{"compound": "C20H16Br2", "space_group": "P-1", "system": "+1.5% biaxial strain in the (001) plane, other dimensions held", "method": "HISS", "remark": "doubtful", "hole mass (harmonic mean over directions) [m_e]": 5.986}
{"compound": "Sc3SnO2", "space_group": "P63/mmc", "method": "MACE-MPA-0 (machine-learned potential)", "volume [Å³ per atom]": 15.4}
{"compound": "Ti3Se4", "space_group": "C2/m", "system": "uniaxially strained by -0.75% along [001]", "method": "PET-OMat-S (machine-learned potential)", "energy relative to the unstrained cell [meV/atom]": 0.242, "uniaxial stress, positive in tension [GPa]": -0.508}
{"compound": "Bi3O4Br", "space_group": "P4/mmm", "method": "MACE-MPA-0 (machine-learned potential)", "bulk modulus [GPa]": 72}
{"compound": "CsZnP", "space_group": "P-6m2", "system": "uniaxially strained by -2.4% along [1-100]", "method": "PET-OMAD-S (machine-learned potential)", "volume [Å³ per atom]": 26.9}
{"compound": "HfVSb", "space_group": "I4/mmm", "system": "+1% isotropic strain within the (110) plane", "method": "vdW-DF-cx", "density of states within about 0.2 eV of the Fermi level [states/eV per atom]": 0.584}
{"compound": "Mn3P", "space_group": "Cmcm", "method": "DFT (PBEsol)", "remark": "not the ground state", "energy of formation [eV per atom]": -0.44}
{"compound": "YSc2AlN4", "space_group": "C2/m", "method": "rev-vdW-DF2", "calculated smallest direct gap [eV]": 1.224}